zinc-blende gallium monophosphide, N replacing P paired with Si replacing Ga (NP–SiGa), charge -1, Cs symmetry, atom: the defect's N, with 1 Si and 2 Ga as neighbours | r2SCAN | on-site force constant along the stiffest axis (all other atoms fixed) 27.2 eV/Å² | intermediate principal value of the onsite force-constant tensor Φ_ii (all other atoms clamped) 15.9 eV/Å² | minimum principal value of the onsite force-constant tensor Φ_ii (all other atoms clamped) 2.69 eV/Å²
α-cristobalite SiO2(101) with a single-silanol density of 4.9 nm⁻², band of the O-H stretch of weakly hydrogen-bonded OH bonded to Si (the lower in wavenumber of 2 such; one mode per cell) at the reacting site before the step O-HfI3* + H2O → O-HfI2(OH)* + HI (earlier: HfI4 binds at O-H and loses I as HI), slab model with a cell area of 1.6 nm² | PBEsol (remark: such values missed their lab check in r2SCAN+rVV10) | harmonic frequency 3471 cm-1
H3PO4-mediated Si–O bond hydrolysis in Si(OH)3–OSi(OH)2F (SiO2 cluster model) in water, 1 M etchant, 3 more waters treated explicitly, associative channel, distinct from the lowest-lying path found | ωB97M-V/SMD//B3LYP-D4 (remark: this method missed its lab check) | effective activation Gibbs energy at 25 °C (maximum rise above the lowest preceding minimum, reactants included) 73.0 kJ/mol
zinc-blende gallium monoarsenide, Ca in an interstitial position (Ca_i), in the lowest-lying minimum on its diffusion path | r2SCAN (remark: this method missed its lab check) | relaxation volume for q = +2, E_F at the VBM 29.1 Å³ | relaxation volume for q = +2, E_F at the CBM 64.6 Å³
Al(CH3)3* on Cl-precovered Rh(211), 5.6 Cl nm⁻², periodic surface cell of 1.07 square nanometres | optB88-vdW//rev-vdW-DF2 (remark: the same calculation in rev-vdW-DF2 missed its lab check on clean surfaces; a bond is so stretched that an adsorbate may be little more than its pieces; an adsorbed state may be short-lived; it may split as it lands) | E_ad (negative = bound) -1.64 eV | ΔE_ads relative to the clean surface (positive = weaker adsorption) 0.60 eV
CH3CH2OH on Ru(0001) with 2.9 preadsorbed CH2CHCH2 per nm², periodic surface cell of 1.02 square nanometres | r2SCAN+rVV10//rev-vdW-DF2 (remark: the same calculation in rev-vdW-DF2 missed its lab check on clean surfaces) | E_ad (negative = bound) -0.76 eV
yttrium-doped HfO2 in the polar Pca2_1 phase, Y on 6.25% of cation sites with compensating V_O on 1.56% of O sites, (111) epitaxial film, biaxial strain of 0%, alloy modelled by one Hf30Y2O63 SQS, spatially uniform switching via a tetragonal structure | r2SCAN (remark: not checked against measurements) | polarisation switching barrier 69.2 meV per formula unit | energy offset of the reversed-polarization state from the starting state, without dopant migration 17.5 meV per formula unit | P_s = ΔP/2 along the c axis 47.4 μC cm⁻²
reaction of NH2OH with Ge(OH)(GeH3)3 in water to give Ge(OH)(GeH3)2(ONH2) and GeH4, un-ionized molecules at 1 M in pure water, without explicit solvation | ωB97M-V/SMD//B3LYP-D4 (remark: checked against only a few measurements) | reaction free energy at 25 °C -6.3 kJ/mol | electronic energy of reaction -0.2 kJ/mol
HfZrO4 (space group Pc), Al on Zr's site next to W on Hf's site, polar orthorhombic phase, Hf and Zr in alternate (001) planes, charge -1, spin 1, about C1 symmetry, nucleus: W with 7 O at 2.02 to 2.27 Å, part of the defect and with the most spin | HSE06 (remark: transition-metal guests' couplings missed their lab check; the orbital term is left out, and may be large; the isotropic part lacks core polarization; in a test radical the isotropic part was over 25% off the all-electron value) | b(¹⁸³W) (hyperfine tensor with A∥ = a + 2b) 8.87 MHz
amorphous Ga-Zn mixed oxide with a molar Ga-to-Zn ratio of 5:1, H atom (of a hydroxyl; nearest O at 0.974 and 1.92 Å; its O has Ga at 1.99 Å (which has 5 O), Zn at 2.09 Å (5 O)) at interstitial H (charge -1; as a hydroxyl; nearest metals Ga at 2.5 Å, Ga at 2.5 Å, Ga at 2.5 Å, Zn at 2.6 Å and Ga at 3.2 Å) | HSE06 on r2SCAN geometries (remark: such values missed their lab check, which had only other elements; a learned potential made the glass; metals trap two of the electrons) | ²H quadrupole coupling constant C_Q 0.267 MHz | electric field gradient asymmetry parameter 0.02
4H-carborundum, N replacing C paired with Ti replacing Si (NC–TiSi), ground-state structure at each charge state q | HSE06 (remark: not checked against measurements) | (0/+) thermodynamic transition level above the valence band edge 2.18 eV | rate of change with pressure of E_T − E_V for the (+1/0) level 12 meV/GPa | d(E_C − E_T)/dp, +1/0 level -10 meV/GPa
the reaction MoCl5* → MoCl4* + Cl* on Mo(321) precovered with 7.2 CO per nm², 1.11 nm² cell | optB88-vdW//rev-vdW-DF2 (remark: the same calculation in rev-vdW-DF2 missed its lab check on clean surfaces' barriers; the layer rearranges into a higher form than its reference, and a lower one may exist; it may split as it lands) | barrier height from the adsorbed reactant to the transition state 0.16 eV
substitutionally Si-doped Zn2SnO4 (P4122) (6.25% of Zn sites, 1.5×10²¹ cm⁻³), dopants: neutral and periodic, site neighbors: 4 O, lattice: undoped r2SCAN, site symmetry: 2, SOC: off | HSE06 on r2SCAN geometries (remark: not checked against measurements; another form is close in energy, and other methods may prefer it) | doped-to-undoped band velocity ratio at the Fermi surface, corrected for supercell band folding 1.01 | spectral weight of the band crossing E_F after unfolding 93 % | Si contribution to the band at the Fermi level 1.1 % | replaced-atom character of the undoped band at the Fermi surface 1.6 %
TiSi2 (space group P6222), C40 structure, in tension along [10-10], other stresses relaxed | r2SCAN | elastic modulus E in the small-strain limit 325 GPa
reaction Ni(iPr-amd)2* → Ni(iPr-amd)* + iPr-amd* on Al/Ni-terminated NiAl(110) precovered with 1.8 CH3CH(CH2)CH3 per nm², 1.64 nm² cell, iPr-amd: N,N'-diisopropylacetamidinate | optB88-vdW//rev-vdW-DF2 (remark: the same calculation in rev-vdW-DF2 missed its lab check on clean surfaces' barriers; the barrier may be far too high, as the path may not begin at the reactant's lowest pose; the surface itself rearranges; the layer rearranges into a higher form than its reference, and a lower one may exist) | barrier height from the adsorbed reactant to the transition state 1.46 eV
gaseous Hf(OEt)2, name: diethoxohafnium | binary-encounter-Bethe (BEB) theory on G0W0 levels//ωB97X-D3(BJ) (remark: not checked against measurements) | total electron impact ionisation cross-section at 50 eV 20.2 Å² | total electron impact ionisation cross-section at 70 eV 21.1 Å² | total electron impact ionisation cross-section at 100 eV 20.4 Å² | total electron impact ionisation cross-section at 200 eV 16.2 Å² | total electron impact ionisation cross-section at 500 eV 9.53 Å² | total electron impact ionisation cross-section at 1000 eV 5.79 Å²